Simulation summary

DFT (r2SCAN) predicts that GaLi$_{3}$ [Fm$\bar{3}$m] ((110) biaxial strain, ε = -2.4%) has a theoretical band gap of 0.00 eV.